Simulation summary

crystal, system, method, remark, quadrupole coupling C_Q of ⁷¹Ga [MHz]
InGaZnO4 in a low-density amorphous state at 5.24 g/cm³, "Ga atom (bonded to 4 O at 1.79 to 1.91 Å), defect-free, quenched sample 8", r2SCAN with semicore states, such values missed their lab check; a learned potential made the glass, -23.9